{"compound": "SiH2Cl adsorbate on Rh(111)", "method": "rev-vdW-DF2", "remark": "some starts fell apart, so it may be short-lived", "net Bader charge of the adsorbate [e]": 0.31, "ΔWF on adsorption, 1.01 nm² per adsorbate [eV]": -0.16, "top harmonic vibrational frequency of the adsorbed species [cm⁻¹]": 2122}
{"compound": "W(CO)6 on F-terminated wurtzite ZnO(10-10), 11.9 F per nm²", "system": "non-dissociative adsorption, θ = 0.75 nm⁻²", "method": "r2SCAN+rVV10", "remark": "the surface is metastable, as it has a lower form", "net Bader charge of the adsorbate [e]": 0.01, "adsorbate-induced shift of the vacuum level [eV]": -0.33}
{"compound": "Ni(CH3CH(CH3)NCHCHNC(CH3)CH3)(iPr-dad) adsorbed on Ni/Si-terminated NiSi(111) precovered with 13.0 Si per nm²", "system": "1.54 nm² cell, iPr-dad: 1,4-diisopropyl-1,4-diazabutadiene", "method": "rev-vdW-DF2", "remark": "the surface itself rearranges; the search may have missed a lower arrangement of the layer", "net Bader charge of the adsorbate [e]": -2.10, "adsorption-induced work function shift Δφ [eV]": -1.09, "top harmonic vibrational frequency of the adsorbed species [cm⁻¹]": 3057}
{"compound": "CH2CC adsorbate on Mo(321)", "method": "rev-vdW-DF2", "net Bader charge of the adsorbate [e]": -1.45, "ΔWF on adsorption, 1.11 nm² per adsorbate [eV]": 0.00, "top harmonic vibrational frequency of the adsorbed species [cm⁻¹]": 3023}
{"compound": "cyclo[C(CHC)CH(O)CCHCHCH](ads) on Ru(10-15)", "method": "rev-vdW-DF2", "net Bader charge of the adsorbate [e]": -1.61, "ΔWF on adsorption, 1.35 nm² per adsorbate [eV]": -0.38, "top harmonic vibrational frequency of the adsorbed species [cm⁻¹]": 3054}
{"compound": "CH2CHCH2-precovered Ir(111) (2.9 CH2CHCH2 per nm²) with adsorbed H2", "system": "supercell area of 1.03 nm²", "method": "rev-vdW-DF2", "net Bader charge of the adsorbate [e]": -0.01, "adsorption-induced work function shift Δφ [eV]": -0.02, "top harmonic vibrational frequency of the adsorbed species [cm⁻¹]": 4218}
{"compound": "CH3N(ads) on CoAl(110) with Al/Co termination", "method": "rev-vdW-DF2", "net Bader charge of the adsorbate [e]": -1.00, "ΔWF on adsorption, 0.91 nm² per adsorbate [eV]": -0.32, "top harmonic vibrational frequency of the adsorbed species [cm⁻¹]": 2957}
{"compound": "Ni(cyclo[CCHCHCHCH])(NO) adsorbed on Si-terminated NiSi2(111)", "method": "rev-vdW-DF2", "net Bader charge of the adsorbate [e]": -2.24, "ΔWF on adsorption, 1.15 nm² per adsorbate [eV]": -0.19, "top harmonic vibrational frequency of the adsorbed species [cm⁻¹]": 3152}
{"compound": "cyclo[CH2CH2CH2CH2CH2CH] adsorbed on Si-terminated tetragonal WSi2(112)", "method": "rev-vdW-DF2", "net Bader charge of the adsorbate [e]": -0.61, "ΔWF on adsorption, 1.24 nm² per adsorbate [eV]": -0.29, "top harmonic vibrational frequency of the adsorbed species [cm⁻¹]": 2958}
{"compound": "CH4 adsorbed on H-terminated Si(100)-(2×1) with one H per dimer atom", "system": "non-dissociative adsorption, θ = 0.85 nm⁻²", "method": "r2SCAN+rVV10", "net Bader charge of the adsorbate [e]": -0.01, "adsorbate-induced shift of the vacuum level [eV]": -0.04}
{"compound": "acetone adsorbed on α-cristobalite SiO2(101) with 4.9 single silanols per nm²", "system": "coverage 0.61 per nm², intact", "method": "r2SCAN+rVV10", "net Bader charge of the adsorbate [e]": 0.05, "adsorbate-induced shift of the vacuum level [eV]": -0.53}
{"compound": "Hf(MeCp)2Me(OMe) adsorbed on Si0.5Ge0.5(100)-(2×1), with one H on each dimer atom", "system": "non-dissociative adsorption, θ = 0.41 nm⁻²", "method": "r2SCAN+rVV10", "remark": "one random arrangement of the alloy", "net Bader charge of the adsorbate [e]": -0.02, "adsorbate-induced shift of the vacuum level [eV]": -0.30}
{"compound": "CH3CCHCCH3(ads) on RhAl(110) with Al/Rh termination", "method": "rev-vdW-DF2", "net Bader charge of the adsorbate [e]": -0.31, "ΔWF on adsorption, 1.01 nm² per adsorbate [eV]": -0.61, "top harmonic vibrational frequency of the adsorbed species [cm⁻¹]": 2987}
{"compound": "TiN(111) with 1 ML NH on the next N sites and adsorbed SiHCl3", "system": "non-dissociative adsorption, θ = 1.08 nm⁻²", "method": "r2SCAN+rVV10", "remark": "an idealized termination", "net Bader charge of the adsorbate [e]": 0.00, "ΔWF on adsorption [eV]": -0.26}
{"compound": "CCCCC(ads) on CoSi(100) with Co/Si termination", "method": "rev-vdW-DF2", "net Bader charge of the adsorbate [e]": -2.78, "ΔWF on adsorption, 1.17 nm² per adsorbate [eV]": 0.28, "top harmonic vibrational frequency of the adsorbed species [cm⁻¹]": 1726}
{"compound": "NH3 adsorbed on amorphous Si3N4 with 4.3 F and 4.3 NH per nm²", "system": "non-dissociative adsorption, θ = 0.86 nm⁻²", "method": "r2SCAN+rVV10", "remark": "one small patch, and a learned potential made the glass; the surface is metastable, as it has a lower form", "net Bader charge of the adsorbate [e]": 0.03, "adsorbate-induced shift of the vacuum level [eV]": -0.69}